{"formula": "YPdPtSi₂", "sg": "P4/nmm", "xc": "DFT-r2SCAN", "intensity reflection coefficient at 450 nm [%]": 36, "intensity reflection coefficient at 550 nm [%]": 43, "intensity reflection coefficient at 633 nm [%]": 50, "intensity reflection coefficient at 650 nm [%]": 52}
{"formula": "Cu₃HfS₄", "sg": "Amm2", "xc": "DFT-r2SCAN", "Cu 3d orbital occupancy per atom": 9.6, "occupied Cu 3d band centre relative to EF [eV]": -2.22, "Hf 5d orbital occupancy per atom": 2.7, "S 3p orbital occupancy per atom": 4.8, "occupied S 3p band centre relative to EF [eV]": -3.75}
{"formula": "Ba2Cu2USe5", "sg": "C2/m", "xc": "r2SCAN+rVV10 shifted to the HSE06 gap", "theoretical optical absorption onset relative to Eg [eV]": 0.28, "photon energy hν at the 10 per micron onset of direct absorption [eV]": 2.14, "α at 589 nm (direct transitions only) [per μm]": 8.7, "ideal PCE at 0.5 μm absorber thickness (direct transitions only) [%]": 23.7}
{"formula": "HfPd₃Pt₄", "sg": "Immm", "xc": "DFT-r2SCAN", "shortest Pd–Pt bond length [Å]": 2.78, "shortest Hf–Pd bond length [Å]": 2.79, "NN Pt–Pt separation [Å]": 2.79}
{"formula": "HfTa2N", "sg": "P4/nmm", "xc": "DFT-r2SCAN", "11 component of the elastic stiffness tensor in Voigt notation [GPa]": 287, "12 component of the elastic stiffness tensor in Voigt notation [GPa]": 190, "13 component of the elastic stiffness tensor in Voigt notation [GPa]": 180, "33 component of the elastic stiffness tensor in Voigt notation [GPa]": 360, "44 component of the elastic stiffness tensor in Voigt notation [GPa]": 92.7, "66 component of the elastic stiffness tensor in Voigt notation [GPa]": 116}
{"formula": "IrAgZn₆", "sg": "Pmm2", "xc": "DFT-r2SCAN", "spectral width of the hyperbolic regime [eV]": 0.00, "average imaginary part of the interband relative permittivity (800–2500 nm)": 38}
{"formula": "La₂CuAs₃O", "sg": "Pnma", "xc": "DFT-r2SCAN", "formation energy [eV per atom]": -1.7}
{"formula": "KRaAsS4", "sg": "P21/m", "xc": "r2SCAN+rVV10", "shortest As–S bond length [Å]": 2.15, "shortest Ra–S bond length [Å]": 3.23, "shortest K–S bond length [Å]": 3.27}
{"formula": "BaPd2Sb", "sg": "Pmmn", "xc": "r2SCAN+rVV10", "CIELAB lightness L*": 72, "CIELAB red-green coordinate a*": -6, "b* value": 8, "C*ab": 10}
{"formula": "Cs4Zr3Se14", "sg": "C2/c", "xc": "r2SCAN + spin-orbit coupling", "valence-band spin splitting Δv [meV]": 0.00, "valence-band linear Rashba/Dresselhaus spin-splitting coefficient [eV Å]": 0.00, "spin splitting ΔCB [meV]": 0.00, "linear spin-splitting coefficient of the conduction band [eV Å]": 0.00}
{"formula": "Cs₂Te₃", "sg": "Cmc2₁", "xc": "r2SCAN+rVV10", "NN Te–Te separation [Å]": 2.80, "shortest Cs–Te bond length [Å]": 3.80}
{"formula": "AgCuInGaTe₄", "sg": "I4̄", "xc": "r2SCAN+rVV10", "11 component of the elastic stiffness tensor in Voigt notation [GPa]": 67.8, "12 component of the elastic stiffness tensor in Voigt notation [GPa]": 42.7, "13 component of the elastic stiffness tensor in Voigt notation [GPa]": 42.7, "33 component of the elastic stiffness tensor in Voigt notation [GPa]": 65.2, "44 component of the elastic stiffness tensor in Voigt notation [GPa]": 26.8, "66 component of the elastic stiffness tensor in Voigt notation [GPa]": 27.5}